Crystal, Space group, System, Theory, Remark, Isotropic hyperfine parameter A_iso of ¹⁴N [MHz], ¹⁴N dipolar HFCC A_dip (A∥ = A_iso + 2A_dip) [MHz]
wurtzite AlN, P63mc, "Li on Al's site next to Li on Al's site, charge -1, spin 1/2, about C1 symmetry, nucleus: N with 4 Al at 1.89 to 1.90 Å, 2.83 Å from the atom with the most spin", r²SCAN on HSE06 geometries, the ground state is unsure; in a test radical the isotropic part was over 25% off the all-electron value, 6.29, 1.67